| compound | space group | case | theory | remark | result |
|---|---|---|---|---|---|
| orthorhombic GaInCu2O4 | No. 44 | phosphorus on the oxygen site (site 4 of 4), on 1 of 16 sublattice sites | HSE | doubtful | computed maximum bandgap in the neighbourhood of the Fermi energy 0.642 eV; net spin magnetic moment per cell 1 Bohr magnetons; largest local magnetic moment (spin contribution) 0.246 Bohr magnetons |
| Rb2SrCaAs2 | P-4m2 | Sb substituting for As, 1 in 8 | r²SCAN | - | substitutional energy 0.13 eV |
| trigonal PdCo5Fe6 | No. 164 | - | GGA-PBEsol | - | DOS within ~0.4 eV of EF 0.903 states/eV per atom; spin polarization near EF -66.13 %; largest local magnetic moment (spin contribution) 2.799 Bohr magnetons |
| tetragonal Al4Rh2Ru4TiTa | No. 107 | - | AM05 | doubtful: it includes the strain energy of another functional's geometry | TiRu2RhAl2–TaRu2RhAl2 mixing energy (P4mm endmembers as reference) -12.63 meV atom⁻¹ |